With r2SCAN, we obtain for monoclinic NaBiS2 (C2/c, monoclinic) a net magnetization of 0.0 μB/atom.
Calculations on triclinic MgCd7Te16 (P-1, triclinic) with perturbation theory (r2SCAN) yield an ε∞ (AMSET input) of 12.1.
Calculations on monoclinic RbAuAl2Te4 (C2/c, monoclinic) with r2SCAN yield a cell volume per atom of 39 Å^3/atom.
With r2SCAN+rVV10, we obtain for orthorhombic GeOsS (Pmn21, orthorhombic) (temperature: 300, grain: 20) a κL along c at 300 K (r2SCAN-BTE) of 26.79 W/m·K.
Calculations on monoclinic CoPtP3S (P21, monoclinic) (no spin) with r2SCAN yield an E_form of -0.6 eV atom⁻¹.
With r2SCAN, we obtain for D022 TaPd3 (I4/mmm) an ω_log (r2SCAN) of 15.3 meV and a λ × mean-squared phonon energy of 52 meV².
With HSE06, we obtain for trigonal ZnGeTeO6 (P312, trigonal) (temperature: 300) a lattice thermal conductivity (LTC) along the highest-LTC direction, HSE06-BTE, 300 K of 7.35 W/m·K, an average lattice thermal conductivity without isotope scattering at 300 K from the Boltzmann transport equation using HSE06 of 6.50 W/m·K, a fraction of the scattering of heat-carrying phonons arising from four-phonon (4ph) processes in an HSE06 Boltzmann transport calculation at 300 K of 15.2 %, a cutoff MFP giving half of the total lattice thermal conductivity at 300 K by the BTE with the HSE06 hybrid functional of 18.8 nm, an a-axis lattice thermal conductivity at 300 K (BTE, HSE06) of 7.35 W/m·K and a bb component of the lattice thermal conductivity tensor at 300 K (BTE with HSE06 force constants) of 7.35 W/m·K.
With r2SCAN, we obtain for orthorhombic Sr2CeO4(110) (Pbam, orthorhombic) a surface energy σ of 1.1 J m-2.
Calculations on zinc-blende ZnSe (F-43m) with r2SCAN yield a net magnetization of 0.0 μB/atom.
With rev-vdW-DF2, we obtain for tetragonal ZnIn2SnAs4 (I-4, tetragonal) a density of 5.42 g/cm3 and a ΔE vs. competing phases of 2 meV atom⁻¹.
With linear response in r2SCAN, we obtain for cubic Ga3S4 (Fd-3m, cubic) (spin-orbit: if heavy) an electron-phonon coupling constant λ of 0.53.
Calculations on trigonal YIrH6 (P3221, trigonal) with HSE06 yield a calculated smallest valence-to-conduction band separation at the same k-point of 4.03 eV.
With HSE06, we obtain for 2H-YCuO2 (temperature: 300) a κL along c at 300 K (HSE06, phonon BTE) of 37.62 W/m·K.
Calculations on monoclinic RbSbS2(001) (C2/c, monoclinic) with r2SCAN+rVV10 yield a surface energy σ of 0.2 J m-2.
Calculations on orthorhombic Pt3Zn2Ga(311) (Pmmm, orthorhombic) with r2SCAN+rVV10 yield a surface energy σ of 1.6 J m-2.
Calculations on zinc-blende MgSe (F-43m, cubic) (temperature: 300, mass of: Mg, mass: 79.0) with Boltzmann equation in r2SCAN+rVV10, with Mg's mass set to 79 yield a share of κ_lat due to interband phonon tunnelling at 300 K (r2SCAN, Boltzmann equation, mass substitution on one element) of 0.81 %, a r2SCAN BTE 4ph share of heat-carrying phonon scattering at T = 300 K with mass substitution on one element of 13.7 %, a phonon mean free path at 50% cumulative lattice thermal conductivity at 300 K (BTE, r2SCAN, one element's mass changed) of 62.4 nm, a BTE-calculated LTC along the a axis at 300 K using r2SCAN with one element assigned a different mass of 16.01 W/m·K, a b-direction κph at 300 K from the Peierls–Boltzmann equation at the r²SCAN level, with one element assigned a different atomic mass of 16.01 W/m·K and a c-axis lattice thermal conductivity at 300 K from the Boltzmann transport equation in r2SCAN with the atomic mass of one element altered of 16.01 W/m·K.